[PBE] HfGe3O8 in P-4m2, pressure: 12 GPa: average volume per atom = 11.0 A^3/atom
[PBEsol] MnPdNi2 in Pmmm: average volume per atom = 11.9 A^3/atom
[PBEsol] BaCaAu2Si2 in Pmm2, -4.5% uniaxial strain parallel to [001]: average volume per atom = 24.0 A^3/atom
[PBE+D3(BJ)] AuSb2GaSe5 in P3m1: average volume per atom = 23.3 A^3/atom